## Ru(0001) (clean surface), H2 adsorbed on a full inhibitor layer of diethyl sulfide (bound by Et2S → C2H5S* + C2H5*; 2.5 per nm²), supercell area of 1.57 nm²
r²SCAN+rVV10 results
remark: a bond of the adsorbed molecule is much longer than in the gas; the reference surface relaxed to a lower form
shortest distance from the molecule's H to the surface's Ru: 1.70 Å
elongation of the molecule's most stretched H-H bond on adsorption: 28 %
net Bader charge of the adsorbed molecule: -0.10 e